DFT results

Compound & Case & Method & Remark & Fe 2p3/2 BE (vs. E$_{vac}$ of the adsorbate-free surface, one-point calibration to experiment) [eV] \\
\hline
SiO$_{2}$(101) (α-cristobalite, single SiOH: 4.9 nm⁻²) & Fe atom (in C4FeO4; bonded to 4 C, and to O of the surface) of the adsorbed product of the step Fe(CO)5 → Fe(CO)4* + CO, coverage 0.61 per nm² & PBEsol ΔSCF on r²SCAN+rVV10 geometries & its lab check passed, but had no case like this; its calibration, in a metal, may not carry over; the product may have lower forms; less sure, as electrons probably drifted into a level that the hole pulls down; less sure for a transition metal in a compound & 714.57 \\